DFT results

Ca migration along the Σ5 (210)[001] symmetric tilt grain boundary in fcc Rh by RPBE (remark: the same calculation in r2SCAN missed its lab check; may depend on the cell's width) => migration energy of the Ca interstitial or interstitialcy along [001] 1.96 eV, migration energy of the Ca interstitial or interstitialcy along [12̄0] 2.25 eV